Within transition-state theory on rev-vdW-DF2//r²SCAN+rVV10, the reaction O-H* + HfCl4 → O-HfCl3* + HCl at a full inhibitor layer of butylamine (bound by BuNH2 + OH* → C4H10N* + H2O; 4.2 per nm²) on amorphous HfO2 with 6.7 OH per nm² (1.19 nm² cell, gas at 10 Pa) (remark: not checked against measurements; from a constrained structure, not a true saddle; one patch of a glass that a learned potential made; the top may be a constrained point on the way into the layer; with estimated vibrations) is found to have a log10 of the net rate per site in s⁻¹, ignoring competing reactions (150 °C) of -2.3, a log10 of the net rate per site in s⁻¹, ignoring competing reactions (250 °C) of -2.1 and a log10 of the net rate per site in s⁻¹, ignoring competing reactions (350 °C) of -2.0.

The reaction O-[C3H9Si]* + Hf(OiPr)4 → O-Hf(OiPr)3* + [C3H9Si]OiPr (Hf(OiPr)4 = tetraisopropoxohafnium) at a full inhibitor layer of (dimethylamino)trimethylsilane (bound by SiMe3(NMe2) + H* → SiC3H9* + C2H7N; 2.8 per nm²), less one molecule per cell, on a-SiO$_{2}$ (4.1 OH/nm²) (1.45 nm² surface unit cell, gas-phase pressure of 10 Pa) was studied in transition-state theory on ωB97M-V//r²SCAN+rVV10 (remark: not checked against measurements; crowded by its periodic images; from a constrained structure, not a true saddle; one patch of a glass that a learned potential made; the slab has a lower form; the top may be a constrained point on the way into the layer; with estimated vibrations), where its log10 of the net rate per site in s⁻¹, ignoring competing reactions (150 °C) equals 0.2, its log10 of the net rate per site in s⁻¹, ignoring competing reactions (250 °C) equals -0.8 and its log10 of the net rate per site in s⁻¹, ignoring competing reactions (350 °C) equals -1.5.

Within transition-state theory on optB88-vdW//r²SCAN+rVV10, the reaction Hf(NO3)4 → HfN4O12* (with its ring open) at a full inhibitor layer of butanethiol (bound by BuSH → C4H9S* + ½ H2; 6.1 per nm²), less one molecule per cell, on bare copper(111) (1.48 nm² surface unit cell, gas-phase pressure of 10 Pa) (remark: not checked against measurements; from a constrained structure, not a true saddle; the adsorbed precursor is ionized, so this holds only at about one per cell; the inhibitors move aside, over an unknown barrier; the top may be a constrained point on the way into the layer; with estimated vibrations) is found to have a log10 of the net rate per site in s⁻¹, ignoring competing reactions (150 °C) of -13.8, a log10 of the net rate per site in s⁻¹, ignoring competing reactions (250 °C) of -11.1 and a log10 of the net rate per site in s⁻¹, ignoring competing reactions (350 °C) of -9.4.

Within transition-state theory on optB88-vdW//r²SCAN+rVV10, the reaction Hf(NMe2)4 → C8H23HfN4* + H* (by C-H scission; Hf(NMe2)4 = tetrakis(dimethylamido)hafnium) at a full inhibitor layer of methoxytrimethylsilane (bound by SiMe3(OMe) → SiC4H11O* + ½ H2; 2.5 per nm²), less one molecule per cell, on bare ruthenium(0001) (1.57 nm² surface unit cell, gas-phase pressure of 10 Pa) (remark: not checked against measurements; a higher saddle may lie on the way; an unconfirmed saddle; assumes that the H is carried off; no path to this product was searched; the inhibitors move aside, over an unknown barrier; with estimated vibrations) is found to have a log10 of the net rate per site in s⁻¹, ignoring competing reactions (150 °C) of 3.0, a log10 of the net rate per site in s⁻¹, ignoring competing reactions (250 °C) of 1.2 and a log10 of the net rate per site in s⁻¹, ignoring competing reactions (350 °C) of -0.1.